Relaxed structures from a DFT study of CO adsorbed on bare α-Al2O3(1-102)

They can include metastable forms and reference structures, such as a clean host or a free molecule. Learned potentials proposed many of the starting structures, and made any amorphous part.

A slab (Al60CO91), relaxed in r2SCAN+rVV10 with the first 50 atoms held:
152
Lattice="10.7983 0 0 0.6738 11.2722 0 0 0 26" pbc="T T F"
O 1.942 0.214 5
O 6.597 0.615 5
O 8.556 2.468 5
O 2.412 2.869 5
O 4.371 4.723 5
O 9.026 5.123 5
O 10.985 6.977 5
O 4.841 7.378 5
O 6.8 9.231 5
O 0.657 9.632 5
Al 8.32 0.701 5.405
Al 1.066 1.7 5.405
Al 4.136 2.955 5.405
Al 7.68 3.955 5.405
Al 10.749 5.21 5.405
Al 3.495 6.209 5.405
Al 6.565 7.464 5.405
Al 10.109 8.464 5.405
Al 2.38 9.719 5.405
Al 5.924 10.718 5.405
O 10.227 0.906 5.92
O 4.373 1.151 5.92
O 6.042 3.16 5.92
O 10.987 3.405 5.92
O 1.858 5.415 5.92
O 6.802 5.66 5.92
O 8.472 7.669 5.92
O 2.618 7.914 5.92
O 4.287 9.924 5.92
O 9.231 10.169 5.92
Al 2.884 0.315 6.686
Al 6.163 1.457 6.686
Al 9.498 2.569 6.686
Al 1.978 3.712 6.686
Al 5.314 4.824 6.686
Al 8.592 5.966 6.686
Al 1.129 7.078 6.686
Al 4.408 8.221 6.686
Al 7.743 9.333 6.686
Al 11.021 10.475 6.686
O 7.975 1.323 7.135
O 1.775 1.754 7.135
O 3.791 3.577 7.135
O 8.389 4.008 7.135
O 10.404 5.831 7.135
O 4.204 6.263 7.135
O 6.22 8.086 7.135
O 10.818 8.517 7.135
O 2.035 10.34 7.135
O 6.633 10.772 7.135
O 5.487 1.725 8.411
O 10.094 2.151 8.411
O 1.302 3.98 8.411
O 5.91 4.407 8.411
O 7.915 6.235 8.412
O 1.725 6.661 8.412
O 3.732 8.488 8.412
O 8.338 8.915 8.412
O 10.345 10.742 8.411
O 4.154 11.169 8.411
Al 8.593 0.926 8.803
Al 1.105 2.052 8.803
Al 4.409 3.181 8.803
Al 7.719 4.307 8.803
Al 11.021 5.436 8.804
Al 3.535 6.563 8.804
Al 6.836 7.691 8.804
Al 10.148 8.815 8.803
Al 2.654 9.943 8.803
Al 5.963 11.069 8.804
O 7.096 0.094 9.497
O 1.234 0.345 9.496
O 2.911 2.35 9.496
O 7.848 2.599 9.497
O 9.525 4.604 9.496
O 3.664 4.855 9.496
O 5.341 6.86 9.5
O 10.276 7.109 9.497
O 1.157 9.113 9.497
O 6.091 9.363 9.499
Al 3.039 0.643 10.188
Al 6.351 1.767 10.189
Al 9.653 2.897 10.188
Al 2.167 4.024 10.187
Al 5.47 5.152 10.189
Al 8.778 6.279 10.19
Al 1.287 7.406 10.19
Al 4.598 8.53 10.2
Al 7.898 9.659 10.191
Al 11.211 10.785 10.19
O 4.849 0.543 10.581
O 9.459 0.969 10.582
O 0.664 2.799 10.58
O 5.273 3.224 10.58
O 7.279 5.052 10.581
O 1.088 5.479 10.581
O 3.095 7.307 10.584
O 7.699 7.734 10.585
O 9.709 9.562 10.582
O 3.517 9.988 10.58
O 2.365 0.941 11.857
O 6.97 1.37 11.857
O 8.984 3.195 11.858
O 2.784 3.626 11.856
O 4.801 5.449 11.857
O 9.398 5.88 11.857
O 0.613 7.704 11.857
O 5.204 8.143 11.877
O 7.229 9.96 11.859
O 1.033 10.389 11.861
Al 5.442 0.12 12.305
Al 8.781 1.237 12.305
Al 1.257 2.383 12.304
Al 4.597 3.493 12.303
Al 7.875 4.635 12.305
Al 0.411 5.743 12.305
Al 3.7 6.899 12.314
Al 7.012 8.004 12.313
Al 10.302 9.141 12.306
Al 2.849 10.245 12.304
O 10.571 1.543 13.072
O 4.719 1.79 13.066
O 6.388 3.797 13.07
O 0.532 4.042 13.071
O 2.202 6.052 13.07
O 7.147 6.297 13.071
O 8.819 8.307 13.07
O 2.956 8.549 13.076
O 4.627 10.566 13.068
O 9.578 10.806 13.073
Al 3.084 1.003 13.57
Al 6.623 1.992 13.583
Al 9.692 3.249 13.587
Al 2.441 4.25 13.583
Al 5.511 5.498 13.585
Al 9.051 6.505 13.584
Al 1.322 7.754 13.579
Al 7.939 10.01 13.586
Al 0.681 11.013 13.584
Al 4.86 8.761 13.657
O 6.386 0.225 13.993
O 8.346 2.079 13.992
O 2.204 2.482 13.989
O 4.163 4.329 13.99
O 8.818 4.736 13.992
O 10.775 6.588 13.991
O 4.635 6.976 13.997
O 6.601 8.841 13.995
O 11.253 9.245 13.998
O 2.407 11.104 14.001
O 4.126 9.327 15.638
C 3.332 9.854 16.256
